Cl₂LiRb [Cmcm, #63]
functional: r2SCAN0
width of the electrochemical stability window vs. Li: 4.16 V